{"compound": "perovskite SrTiO3", "system": "(111) film clamped to the lattice of BaSnO3, space group Cc, pseudocubic axes a ≤ b ≤ c, single domain at 0 K and fixed strain", "method": "r2SCAN+rVV10 with PBEsol's Born charges and ε∞", "remark": "this method missed its lab check; the cell is polar, so this may be a frozen ferroelectric's response; omits the quantum motion that keeps real SrTiO3 non-polar", "out-of-plane ε_r between E = −1 and +1 MV/cm": 32.6, "electric-field-induced polarisation at 1 MV/cm along the stiffer of the two film-normal directions [μC/cm²]": 2.79, "capacitive energy density at 1 MV/cm (E ⊥ film plane, stiffer bias direction) [J/cm³]": 1.40}
{"compound": "the reaction SiH(CH3)2* → SiHCH3* + CH3* on Mo(110)", "method": "harmonic transition-state theory on optB88-vdW//rev-vdW-DF2", "remark": "the same calculation in rev-vdW-DF2 missed its lab check on barriers", "log₁₀ of the forward rate constant k_f (s⁻¹) at 200 °C": 7.7, "log₁₀ of the forward rate constant k_f (s⁻¹) at 300 °C": 8.6, "log₁₀ of the forward rate constant k_f (s⁻¹) at 400 °C": 9.2, "log10 of the backward rate constant in site⁻¹ s⁻¹ at 300 °C and unit coverages": 2.7}
{"compound": "a-Si3N4 with 4.3 NH2/nm² and 4.3 NH/nm²", "system": "reaction [C5H7O2]* + Ru(dmbd)(CO)3 → [C5H7O2]Ru(dmbd)(CO)2* + CO (Ru(dmbd)(CO)3 = tricarbonyl(2,3-dimethylbutadiene)ruthenium) at a full inhibitor layer of acetylacetone (enol) (bound by Hacac + NH2* → C5H7O2* + NH3; 3.4 per nm²), 1.16 nm² cell", "method": "rev-vdW-DF2//r2SCAN+rVV10", "remark": "not checked against measurements; its edge-sharing tetrahedra may be unusually reactive; one patch of a glass that a learned potential made; the slab has a lower form", "ΔE_rxn (separated reactants → adsorbed products) [eV]": 0.57, "energy of the separated products relative to the separated reactants [eV]": 0.77}
{"compound": "*CH2CH → *CH2C + *H over Rh(111)", "method": "optB88-vdW//rev-vdW-DF2", "remark": "the same calculation in rev-vdW-DF2 missed its lab check", "activation barrier relative to the adsorbed reactant [eV]": 0.17}
{"compound": "gaseous POCl", "system": "name: chlorooxophosphorus", "method": "ωB97X-D3(BJ)", "ZPVE [eV]": 0.135}
{"compound": "adsorbed SiCl3N(CH3)2 on Si-terminated C54-TiSi2(111)", "method": "rev-vdW-DF2", "adsorbate C–N bond length [angstrom]": 1.47, "adsorbate N–Si bond length [angstrom]": 1.73, "maximum Si-Cl bond length within the adsorbate [angstrom]": 2.06}
{"compound": "gaseous IrO2Cl⁻", "system": "anion of: chlorodioxoiridium", "method": "ωB97M-V//ωB97X-D3(BJ)", "multiplicity of the electronic ground state": 2}
{"compound": "AlN(0001)-(2×2)-Al_ad, clean surface", "system": "reaction N2H4(g) → N2H3* + H* (dissociative adsorption; N2H3 goes to the Al rest atom and H to the Al adatom) at an adatom and the nearest rest atom (bare Al and bare Al), 1.00 nm² cell", "method": "transition-state theory on RPBE//r2SCAN+rVV10", "remark": "r2SCAN+rVV10 missed its lab check on barriers", "base-10 logarithm of the rate constant (s⁻¹) at 1100 °C, with the adsorbed state as the initial state": 11.4, "base-10 logarithm of the rate constant (s⁻¹) at 1350 °C, with the adsorbed state as the initial state": 11.7, "base-10 logarithm of the rate constant (s⁻¹) at 1600 °C, with the adsorbed state as the initial state": 12.0}
{"compound": "Ir (iridium)", "space_group": "Fm-3m, cubic", "system": "freestanding (111) thin film (t = 0.89 nm), 4 atomic layers, 300 K, current along [1-21]", "method": "PBEsol on rescaled r2SCAN geometries", "remark": "not checked against measurements", "ballistic Landauer conductance per width [G₀/nm]": 18.4, "Sharvin conductance per unit cross section G_Sh/A [×10¹⁵ S/m²]": 1.61, "ratio of ballistic conductance per cross-sectional area to that of the bulk": 0.794, "(σ/τ)/(σ/τ)_bulk at equal constant τ": 0.647}
{"compound": "a-InGaZnO4 at a low density of 5.24 g/cm³", "system": "metal atom (of those within 4 Å) whose 1s level changes most at an O vacancy (charge +2)", "method": "LAK ΔSCF on r2SCAN geometries", "remark": "not checked against measurements; a learned potential made the glass; some sites aren't minima in HSE06; some sites include a lasting rearrangement of the glass", "In 3d binding energy shift scatter (1σ, 5 sites where the selected atom is In) [eV]": 0.36}
{"compound": "transformation of SiHF(SiH3)2 plus H2O into SiHF(OH)(SiH3) plus SiH4 under aqueous conditions", "system": "undissociated molecules at 1 mol/L in pure water, no explicit solvent", "method": "ωB97M-V/C-PCM//B3LYP-D4", "remark": "checked against only a few measurements", "ΔG_rxn at 25 °C [kJ mol⁻¹]": -116.8}
{"compound": "Ge (germanium)", "space_group": "P63/mmc, hexagonal", "system": "substitutional Si on the Ge site at the I3 (T2) (0001) stacking fault, charge 0, relative to its site in the bulk", "method": "HSE06 on r2SCAN geometries (VASP)", "remark": "not checked against measurements", "site energy at 1.2 Å from the fault center (hexagonal stacking) [eV]": 0.007, "segregation energy in a cubic-stacked layer 2.1 Å from the fault centre [eV]": -0.010}
{"compound": "Ru (ruthenium metal)", "space_group": "P63/mmc, hexagonal", "system": "[0001] step on the (10-10) surface, unreconstructed, terrace ending in a close pair of planes, one layer high, from the vicinal (6-1-50) surface with terraces 14.8 Å wide, lowest-energy edge termination in PBEsol, whose least coordinated atom is Ru with 7 neighbours", "method": "RPBE on rescaled PBEsol geometries", "remark": "the same calculation in r2SCAN+rVV10 missed its lab check", "energy to form one repeat length of step edge [meV]": 914, "step formation energy β per unit length [meV/Å]": 212.7}
{"compound": "isolated neutral In–Ba atom pair", "system": "lowest electronic state found, classical scattering by the repulsive part of the potential, by centre-of-mass energy", "method": "scalar-relativistic r2SCAN", "remark": "not checked against measurements", "σ_m at 100 eV [Å²]": 5.92, "σ_m at 300 eV [Å²]": 3.71, "σ_m at 1000 eV [Å²]": 2.10, "σ_m at 3000 eV [Å²]": 1.12}
{"compound": "Si(100)-(2×1), with one F on each dimer atom", "system": "etch step (*O)2(*SiF)SiF + HF(g) → (*O)2SiF2 + *SiHF (HF breaking the Si-Si dimer bond; O inserted in two of its back bonds), 1.18 nm² cell", "method": "rev-vdW-DF2//r2SCAN+rVV10", "remark": "not checked against measurements", "E_ads of the reactant (negative if bound) [eV]": -0.26, "reaction energy ΔE_r (product relative to isolated reactants) [eV]": -1.88}
{"compound": "amorphous GaZnO_x (Ga/Zn = 1/5)", "system": "O atom (of a hydroxyl; neighbours Zn at 1.97 Å (which has 4 O), Zn at 2.05 Å (4 O), Zn at 2.06 Å (4 O); H at 0.980 Å; 0.98 Å from the defect) at interstitial H (charge -1; as a hydroxyl; nearest metals Zn at 2.5 Å, Zn at 2.6 Å, Zn at 2.7 Å, Zn at 3.0 Å and Zn at 3.0 Å)", "method": "r2SCAN ΔSCF", "remark": "a learned potential made the glass; it may ionize in a larger cell; metals trap two of the electrons, and in HSE06 such forms are almost never as stable as charge +1; without the cell's charged background, about 0.2 eV higher per unit of positive charge", "oxygen 1s core-level binding energy minus its mean value in the film without defects [eV]": 1.52}
{"compound": "amorphous Y2Si2O7", "system": "reaction Si-O + H2O → Si-OH + H-O of one molecule with one Si-O bond, at one 1.62 Å bond picked for a low transition state, with the attacked Si bonded to 4 O, and the leaving O to 1 Si and 2 Y at angles of 94° and 126° to the bond", "method": "PBE0-D3(BJ) on r2SCAN+rVV10 geometries", "remark": "a learned potential made the glass", "theoretical electronic gap of the cell at k = 0 before the gas molecule enters [eV]": 6.71, "theoretical Γ–Γ gap of the periodic cell at the reactant-complex geometry [eV]": 6.73}
{"compound": "free-standing (-101) slab of monoclinic (P21/c) ZrO2 with 8 cation layers", "system": "with 2 × (O replaced by 2 F) on each face per 35 Å² cell", "method": "r2SCAN+rVV10", "remark": "not checked against measurements", "mean metal–ligand bond distance ⟨d⟩ in metal layer 1 numbered from the surface and averaged over the two faces [angstrom]": 2.073, "mean metal–ligand bond distance ⟨d⟩ in metal layer 2 numbered from the surface and averaged over the two faces [angstrom]": 2.158, "mean metal–ligand bond distance ⟨d⟩ in metal layer 3 numbered from the surface and averaged over the two faces [angstrom]": 2.142, "mean metal–ligand bond distance ⟨d⟩ in metal layer 4 numbered from the surface and averaged over the two faces [angstrom]": 2.144}
{"compound": "Ba2 Bi4 Cd3", "space_group": "Cmce, orthorhombic", "system": "r2SCAN structure, axes a < c < b", "method": "LAK", "remark": "without dispersion, so weakly bound layers or chains may lie too far apart", "average Fermi velocity [×10⁵ m/s]": 6.50}
{"compound": "non-crystalline SiC hydrogenated to 42 at.% H (cell formula Si40C44H60)", "system": "one CH4 molecule, at one cell's bottleneck, centred 1.55 Å from the nearest atom of the undisturbed glass, closest contact H to H 1.59 Å, at the transition state", "method": "r2SCAN+rVV10", "remark": "the glass is a bond-switching model", "highest harmonic normal-mode frequency of the gas species with the glass network fixed [cm⁻¹]": 3360, "2nd largest harmonic wavenumber of the guest species with the host immobilized [cm⁻¹]": 3170, "3rd highest harmonic frequency from the guest-only partial Hessian [cm⁻¹]": 3150, "ω_harm of the guest (4th highest mode, fixed host) [cm⁻¹]": 3030, "ω_harm of the guest (5th highest mode, fixed host) [cm⁻¹]": 1550, "ω_harm of the guest (6th highest mode, fixed host) [cm⁻¹]": 1530}
{"compound": "aqueous reaction in which a water molecule, assisted by HF, cleaves the Si-F bond of Si(OH)F2-F", "system": "3 further explicit waters, etchant at 1 mol/L, associative path", "method": "PBE0-D3(BJ)/SMD//B3LYP-D4", "remark": "this method missed its lab check; in ωB97M-V/SMD it lies below a neighboring minimum, so is no barrier from that side", "ΔG of TS1 for Si-O bond formation at 25 °C with respect to the separate reactants [kJ mol⁻¹]": 33.2, "free energy of the hydrogen-transfer transition state TS2 with respect to the isolated reactants at 25 °C [kJ mol⁻¹]": 10.9}
{"compound": "amorphous SiO2 with 4.1 OH groups/nm²", "system": "W atom (in F5W; bonded to 5 F, and to O of the surface) of reacted WF6 (split into F5W (on O) and F (on Si)), coverage 0.69 per nm²", "method": "r2SCAN on r2SCAN+rVV10 geometries", "remark": "one small patch, and a learned potential made the glass; the surface is metastable, as it has a lower form; other products may be lower", "Q_Bader of W (ground state) [e]": 3.38}
{"compound": "amorphous In-Ga-Zn oxide (In:Ga:Zn = 3:1:2)", "system": "In atom (bonded to 6 O at 2.05 to 2.41 Å), defect-free, quenched sample 4", "method": "r2SCAN with semicore states", "remark": "such values missed their lab check, which had only other elements; a learned potential made the glass; the sign means little, as η is near 1", "¹¹⁵In NMR quadrupolar coupling parameter C_Q [MHz]": 332}
{"compound": "Si–Si bond rupture in aqueous medium with HF2⁻ as the etching species (silicon represented by the cluster SiH2(OH)–Si(OH)3)", "system": "3 further explicit waters, etchant at 1 mol/L, associative path", "method": "DLPNO-CCSD(T)/CBS//B3LYP-D4 plus ωB97M-V/SMD solvation", "remark": "this method missed its lab check; the change with temperature is unreliable; B3LYP-D4 and ωB97M-V disagree, so the saddle may be misplaced", "log10 of the Eyring rate constant per bond (s⁻¹) at 80 °C and 1 M etchant": -2.1}
{"compound": "gas-phase dissociative ionization e⁻ + LaEtCl2 → LaCl2 + C2H5⁺ + 2 e⁻", "method": "B2GP-PLYP-D3(BJ)//ωB97X-D3(BJ)", "remark": "not checked against measurements", "minimum energy thermochemically required for the reaction at 0 K [eV]": 10.74}
{"compound": "In-Ga-Zn oxide (amorphous, 3:2:1 metal atomic ratio)", "system": "Zn atom (bonded to 5 O; 3.52 Å from the defect) at an O vacancy holding one H (charge -1; as H on metal; the missing O was bonded to 2 In and 2 Ga; nearest metals Ga at 2.0 Å, In at 2.1 Å, In at 2.2 Å, Ga at 2.2 Å and In at 3.5 Å)", "method": "r2SCAN", "remark": "not checked against measurements; a learned potential made the glass; metals trap two of the electrons, and in HSE06 such forms are almost never as stable as charge +1; without the cell's charged background, about 0.2 eV higher per unit of positive charge; with the core hole its sign may differ", "Zn 1s binding energy shift in the initial-state approximation, relative to the Zn mean in the pristine film [eV]": 0.33, "Zn 1s BE shift (initial state only, same atom, defective minus pristine) [eV]": 0.02}
{"compound": "GaAs (gallium(III) arsenide)", "system": "potassium atom occupying a gallium lattice site (K_Ga), charge -2, K relaxed off the site, no free-carrier scattering", "method": "HSE06 (partly with r2SCAN force constants) + T-matrix and Boltzmann transport", "remark": "the same calculation in r2SCAN missed its lab check on dopants that give free carriers; the defect's scattering is probably a little low; from a small supercell, whose images affect the defect strongly; rough, as an atom is too loosely held to be harmonic", "concentration of defects at which the phonon thermal conductivity at 300 K falls by 10% [cm^-3]": 2.3e+18, "concentration of defects at which the phonon thermal conductivity at 300 K falls by 50% [cm^-3]": 4.4e+19}
{"compound": "reaction Ni(tmeda)Cl* → NiCl* + tmeda* on Ni-terminated δ-Ni2Si(100) (axes b < a < c)", "system": "tmeda: tetramethylethylenediamine", "method": "r2SCAN+rVV10//rev-vdW-DF2", "remark": "the same calculation in rev-vdW-DF2 missed its lab check; the barrier may be far too high, as the path may not begin at the reactant's lowest pose", "activation barrier relative to the adsorbed reactant [eV]": 0.56}
{"compound": "In-Ga-Zn oxide (amorphous, 2:1:1 metal atomic ratio)", "system": "O atom (bonded to 3 In; 3.15 Å from the defect) at an O vacancy (charge 0; the missing O was bonded to 3 In and 1 Zn; nearest metals Zn at 1.7 Å, In at 1.8 Å, In at 2.2 Å, In at 2.6 Å and Zn at 3.5 Å)", "method": "r2SCAN", "remark": "such values missed their lab check; a learned potential made the glass", "C_Q (e²qQ/h) of ¹⁷O [MHz]": 5.26, "asymmetry parameter η of the electric field gradient tensor": 0.31}
{"compound": "w-GaN:Gd with Gd at 8.33% of cation sites", "system": "stress-free, one quasi-random Ga44Gd4N48 cell", "method": "PBEsol", "remark": "not checked against measurements", "thickness coupling coefficient kt² [%]": 3.0}
{"compound": "H-covered 4H-SiC(0001) with one adatom bound to each topmost Si", "system": "etch step (*C)2SiH2 + H(g) → (*C)SiH2• + *CH (H• breaking the Si-C back bond, from the C side; once the site has reacted with 1 H2), 0.98 nm² cell", "method": "r2SCAN+rVV10", "remark": "on the hexagonally stacked one of this polytype's two terraces; other bonds change too", "ZPE correction to the reaction energy (separated reactants → product) [eV]": 0.28}
{"compound": "Si–O bond cleavage in SiH3–OSiH3 (hydrogen silsesquioxane cluster model) by HF with H3O⁺ in aqueous solution", "system": "3 further explicit waters, etchant at 1 mol/L, its parts already together, associative path", "method": "LC-ωPBE-D3(BJ)/SMD//B3LYP-D4", "remark": "this method missed its lab check", "Gibbs free energy of the reactant complex relative to the separated reactants at 25 °C [kJ mol⁻¹]": 37.2, "Gibbs free energy of the first intermediate (adduct) relative to the separated reactants at 25 °C [kJ mol⁻¹]": 55.8, "Gibbs free energy change from the separated reactants to the second intermediate, an adduct, at 25 °C [kJ mol⁻¹]": 29.2, "relative Gibbs energy of the post-reaction complex (25 °C, separated reactants as zero) [kJ mol⁻¹]": 21.1}